Calculated properties

r2SCAN+rVV10 run on a shorted capacitor of tetragonal (P4mm) BaTiO3 (001) between Pt(001) electrodes, 17 cation planes thick, ending in BaO, fcc Pt strained to fit the film, abrupt single-domain model, with Sr in place of all the outermost cations at its top interface, polarized toward the top interface, planes counted from the interface that the polarization points away from (remark: not checked against measurements) finished: out-of-plane polar cation–anion displacement δz in cation plane 1 = 0.31 Å, out-of-plane polar cation–anion displacement δz in cation plane 2 = 0.10 Å, out-of-plane polar cation–anion displacement δz in cation plane 3 = 0.14 Å, out-of-plane polar cation–anion displacement δz in cation plane 4 = 0.14 Å, out-of-plane polar cation–anion displacement δz in cation plane 5 = 0.12 Å, out-of-plane polar cation–anion displacement δz in cation plane 6 = 0.14 Å
transition-state theory on r2SCAN+rVV10 run on non-crystalline SiBCN with 8 atom % H (represented by Si₂₈B₂₄N₅₄C₈H₁₀), one NO molecule, at one cell's bottleneck, in a ring of 2 Si, 5 B, 2 C and 5 N atoms, centred 1.23 Å from the nearest atom of the undisturbed glass, closest contact O to H 1.81 Å (remark: not checked against measurements; the glass is a bond-switching model; the search can miss sites where the gas takes an electron or reacts; may hold only below about 10^4 Pa; for the intact gas, which may also react with the glass; uncertain by an order of magnitude or more; a real film may be far more permeable) finished: cell-specific log10 permeability (mol/(m s Pa), dilute gas, T = 25 °C) = -39.9
DFT-r2SCAN run on cubic TaC (Fm3̄m), S bound to the C vacancy, S next to 6 Ta and 12 C, including the vacancy's formation, S taken from S2 gas, removed C referred to the pure element (remark: not checked against measurements) finished: E_sol (no ZPE) = 1.03 eV, dissolution energy including zero-point vibrational energy = 1.08 eV
HSE06 on r2SCAN geometries run on a-InGaZnO (In:Ga:Zn = 1:3:2), Zn atom (bonded to 5 O at 1.96 to 2.24 Å), defect-free, quenched sample 6 (remark: such values missed their lab check; a learned potential made the glass) finished: ⁶⁷Zn quadrupolar coupling constant C_Q = -18.7 MHz
HSE06 ΔSCF on r2SCAN+rVV10 geometries run on Al₂O₃ (amorphous, bare surface), surface O atom (bonded to 2 Al, and to Ti of the adsorbate; 0.2 Å above the adsorbate-free surface's top heavy atom) beside intact adsorbed TiCl4, coverage 0.90 per nm² (remark: its lab check passed, but had no case like this; one small patch, and a learned potential made the glass; at best metastable, as a reacted form is lower) finished: EB(O 1s) (adsorbate-free surface E_vac = 0, calibrated to one experimental line) = 536.84 eV, O 1s core-level shift with respect to the substrate line = 0.02 eV
r2SCAN on r2SCAN+rVV10 geometries run on borosilicate glass (BSG) with 4 B atoms per 15 Si atoms (Si₃₀B₈O₇₂ cell), reaction Si-O + H2 → Si-H + H-O of one molecule with one Si-O bond, at one 1.63 Å bond picked for a low transition state and for a low product, with the attacked Si bonded to 4 O, and the leaving O to 1 B and 1 Si at an angle of 137° to the bond (remark: not checked against measurements; the glass is a bond-switching model) finished: initial-state energy (molecule next to the bond) referenced to the free gas and the bare glass = 0.17 eV
LAK ΔSCF on r2SCAN geometries run on sandwich of non-crystalline SiO₂ between TiN(001) slabs (oxygen content raised by 1.7 atoms per nm²), Ti atom (bonded to 5 N at 2.05 to 2.19 Å and 1 O at 2.17 Å; bonded to the added O; 4.2 Å into the electrode from the electrode's outer plane) at O on N's site (4.2 Å into the electrode from the electrode's outer plane) in a stack (remark: atoms' shifts narrowly missed their lab check; one small model of the interface) finished: Ti 2p core-level shift relative to the same atom in the defect-free structure = 0.02 eV
r2SCAN+rVV10//rev-vdW-DF2 run on step cyclo[C(CH₂CH₃)(SiH₃)CHCHCHCH]* → (C5H4Et)* + SiH₃* on Ni/Si-terminated NiSi(010) (axes b < a < c) (remark: the same calculation in rev-vdW-DF2 missed its lab check) finished: transition-state energy relative to the adsorbed reactant = 1.44 eV, transition-state energy referenced to the vapour-phase reactant = -1.78 eV
DFT-PBEsol run on tetragonal (P42/nmc) HfO2 with La on 12.5% of the cation sites and compensating vacancies on 3.12% of the O sites, clamped to the polar phase's (001) plane at +2% biaxial strain, in its own lowest orientation, one quasi-random Hf28La4O62 cell (remark: not checked against measurements; the tetragonal cell is distorted, and is tetragonal only on average) finished: shortest edge length of the pseudo-cubic unit cell = 5.075 Å, intermediate axis length of the pseudocubic unit cell = 5.193 Å, long-axis lattice parameter of the pseudocubic cell = 5.366 Å
HSE06 on r2SCAN geometries run on a-InGaZnO (In:Ga:Zn = 3:1:2), O atom (bonded to 2 In, 1 Ga and 1 Zn; 3.37 Å from the defect) at interstitial H (charge -1; as a hydroxyl; nearest metals Ga at 2.6 Å, In at 2.7 Å, In at 2.7 Å, Zn at 2.8 Å and Zn at 2.8 Å) (remark: such values missed their lab check; a learned potential made the glass; metals trap two of the electrons, and in HSE06 such forms are almost never as stable as charge +1; includes a lasting rearrangement of the glass) finished: nuclear quadrupole coupling constant C_Q of ¹⁷O = 2.15 MHz
DD-RSH-CAM run on cubic InAl₃As₄ (P4̄3m), point defect Ti_{In}, an ordered alloy (remark: this method missed its lab check on levels) finished: zero-phonon line for hole capture in charge state -1 = 1.52 eV, structural relaxation energy after a defect of charge -1 captures a hole = 0.15 eV, ⟨ħω⟩ (h⁺ capture, initial q = -1) = 35 meV, lower limit on the Huang–Rhys factor for hole capture by a center of charge -1 = 4.3, classical hole capture barrier from the configuration coordinate diagram (initial charge -1) = 3.13 eV, emission peak energy for radiative hole capture in charge state -1 = 1.37 eV
DFT-HSE06 run on m-HfO₂, Ti_{Hf}–Lu_{Hf} center, charge +1, spin 1, about C1 symmetry, nucleus: Lu with 7 O at 2.14 to 2.30 Å, part of the defect, 3.88 Å from the atom with the most spin (remark: the isotropic part lacks core polarization) finished: ¹⁷⁵Lu hyperfine tensor principal value of least absolute size = -16.1 MHz, principal ¹⁷⁵Lu hyperfine value (middle in size) = -16.8 MHz, principal ¹⁷⁵Lu hyperfine value (largest in size) = -17.9 MHz
HSE06 on r2SCAN+rVV10 geometries run on Hf₀.₅Zr₀.₅O₂, polar orthorhombic Pca21 structure, O sublattice 1.56% vacant with no charge compensation, clamped to the polar phase's (111) plane at 0% biaxial strain, in its own lowest orientation, one quasi-random Hf16Zr16O63 cell (remark: not checked against measurements) finished: ΔE relative to the polar Pca2_1 film = 0.0 meV per formula unit
HSE06 on r2SCAN geometries run on cubic C (Fd3̄m), N on an interstitial site at the 90° Lomer dislocation, Burgers vector 1/2⟨110⟩, line along ⟨110⟩, glide plane (001), core structure: 5/7 ring, one defect per 10.1 Å of line (remark: the same calculation in r2SCAN missed its lab check in Si; the crystal between the cell's cores is strongly sheared) finished: segregation energy from the bulk (charge state 0) to the dislocation core (charge state -1), Fermi level at mid-gap, sign chosen so that positive means attraction = 7.25 eV, binding energy to the dislocation in charge state 0 (positive = attractive) = 6.75 eV, binding energy to the dislocation in charge state -1 (positive = attractive) = 8.61 eV
r2SCAN+rVV10 run on GaN(0001), with three Cl for every four top Ga atoms, ligand transfer Cl* + Al(CH3)3 → CH3* + AlCl(CH3)2, which hands CH3 to a top Ga atom (originally bonded to 3 N and 2 Cl), 1.05 nm² cell (remark: other bonds change too; the polar slab has an unscreened field) finished: ZPE correction to the reaction energy (separated reactants → separated products) = 0.06 eV
DFT-r2SCAN run on tetragonal PbTiO₃ (P4mm), point defect C_{O}, on the 2c site with 2 Ti neighbours at a mean 1.97 Å finished: minimum C–O interatomic distance in charge state +6 = 1.28 Å, carbon displacement from the lattice site in the +6 charge state = 2.28 Å
DFT-r2SCAN run on non-crystalline Ga-Zn oxide of metal composition Ga:Zn = 1:2, O atom (bonded to 2 Ga and 1 Zn; 2.87 Å from the defect) at an O vacancy holding one H (charge -1; as H on metal; the missing O was bonded to 1 Ga and 2 Zn; nearest metals Zn at 1.5 Å, Ga at 1.6 Å, Zn at 1.9 Å, Ga at 3.2 Å and Zn at 3.2 Å) (remark: such values missed their lab check; a learned potential made the glass; metals trap two of the electrons, and in HSE06 such forms are almost never as stable as charge +1) finished: nuclear quadrupole coupling constant C_Q of ¹⁷O = 3.98 MHz, quadrupolar asymmetry = 0.40
PBEsol on r2SCAN geometries run on cubic Mo₃Si (Pm3̄n), Nb impurity, rich limits set by the pure elements or spontaneous vacancies, ignoring other compounds (remark: not checked against measurements) finished: Mo-rich equilibrium activation enthalpy of interstitial diffusion, with its most stable site as the zero of energy = 9.23 eV, Si-rich equilibrium activation enthalpy of interstitial diffusion, with its most stable site as the zero of energy = 9.72 eV
RPBE run on Co (Fm-3m), interstitial P, ferromagnetic, another low site, P next to 6 Co, host Co displaced off the lattice sites, 1.32 Å from the nearest ideal Co site finished: partial charge on phosphorus from Bader analysis = -0.29 e, P Bader volume = 11.7 Å3, magnetic moment on the P atom = 0.04 μB, Δμ_tot relative to the defect-free crystal = -4.2 μB
DD-r2SCAN run on bixbyite In2O3 (Ia-3), N on O's site next to interstitial H, net spin 1 μB at charge +3 and 0 μB at charge +2, in a metastable form at charge +3 (remark: it has rearranged away from the named sites; one charge is never the lowest (negative U); the pair isn't bound at some charges; such values missed their lab check) finished: vertical optical emission energy, conduction band to defect, charge +3 before capture = 0.99 eV
RPBE-D3//r2SCAN+rVV10 run on octafluorocyclobutane adsorbed on fluorinated rutile TiO2(110), with 5.2 terminal F and 5.2 bridging F per nm², coverage 0.87 per nm², intact (remark: not checked against measurements; depends on the slab's thickness; the surface is metastable, as it has a lower form) finished: E_slab+ads − E_slab − E_ads,free = -0.20 eV
harmonic transition-state theory on RPBE//rev-vdW-DF2 run on elementary step Rh(hfac)(CO)₂* → Rh(hfac)(CO)* + CO* on H-precovered Rh(111) (7.6 H/nm²), 1.57 nm² cell, hfac: hexafluoroacetylacetonate (remark: the barrier may be too high, as the path starts above the reactants' lowest state; may be too fast, as any rise to the separated fragments isn't counted) finished: 200 °C forward rate constant, log10(k/s⁻¹) = 8.6, 300 °C forward rate constant, log10(k/s⁻¹) = 9.3, 400 °C forward rate constant, log10(k/s⁻¹) = 9.8, log10(sr) at 300 °C, with sr the reactive sticking coefficient without blocking by the layer = -10.5
HSE06 on r2SCAN+rVV10 geometries run on tetragonal (P42/nmc) Hf₀.₂₅Zr₀.₇₅O₂:Al with Al at a cation-site fraction of 6.25% and compensating V_O at an O-site fraction of 1.56%, stress-free, one quasi-random Zr23Hf7Al2O63 cell (remark: not checked against measurements) finished: theoretical electronic band gap (counting any defect levels) = 5.5 eV
DFT-r2SCAN run on substitutional Mo on the Al site at the Σ3 (111)[11̄0] symmetric tilt grain boundary of CsCl-type RhAl, substituting on the most open Al site, one solute atom per 0.61 nm² (remark: not checked against measurements) finished: segregation energy relative to a substitutional site in bulk RhAl (negative = favorable segregation) = -0.21 eV